DFT results

According to PET-OMat-S (machine-learned potential), HfMo2N3 (space group P-6m2) (biaxially strained by -1.5% in the (10-10) plane) has a cell volume per atom of 10.5 Å³ per atom.
According to PET-MAD-S 1.6 (machine-learned potential), ordered InAs0.25Sb0.75 (space group P-4m2) has a Hill shear modulus of 22.41 GPa, an isotropic Young's modulus in the Voigt–Reuss–Hill (VRH) scheme of 57.90 GPa, an elastic modulus C11 of 82.00 GPa, an elastic modulus C12 of 20.84 GPa, an elastic modulus C13 of 36.67 GPa and an elastic modulus C33 of 64.61 GPa.